Calculated properties

| formula | system | theory | remark | harmonic wavenumber [cm-1] |
|---|---|---|---|---|
| SiO$_{2}$ (amorphous, surface OH: 4.1 nm⁻²) | band of the bend of OH bonded to Si (mixed with the motion of the slab's own bonds; Si-O stretch of OH bonded to Si; the 2nd highest in wavenumber of 3 such; one mode per cell) at the reacting site before the step O-H* + SiMe2(NMe2)2 → O-SiMe(NMe2)2* + CH4, 1.5 nm² surface cell | r²SCAN+rVV10 | such values missed their lab check in r2SCAN+rVV10; one small patch, and a learned potential made the glass; less sure, as it couples to atoms that were held | 870 |